First-principles data

Within DFT-LDA, Al4PAs3 (Cc) (remark: doubtful: it includes the strain energy of another functional's geometry) is found to have a total energy minus that of the Cm configuration in which 42% of pairs are unlike of 0.010 meV atom⁻¹.

Within Stillinger-Weber (force field), Zn4SSe3 (Cc) is found to have a total energy minus that of the Cm configuration in which 42% of pairs are unlike of -0.028 meV atom⁻¹.

ordered CdSe0.25Te0.75 (Cc) was studied in bond-order (force field), where its total energy minus that of the Cm configuration in which 42% of pairs are unlike equals -1.023 meV atom⁻¹.

Within DFT (PBE), ordered Ga0.25Al0.75As (Cc) (remark: doubtful: it includes the strain energy of another functional's geometry) is found to have a total energy minus that of the Cm configuration in which 42% of pairs are unlike of -0.050 meV atom⁻¹.

ordered Sn0.125Si0.375Ge0.5 (Pm) was studied in DFT (r2SCAN), where its total energy minus that of the Cm configuration in which 42% of pairs are unlike equals -6.162 meV atom⁻¹.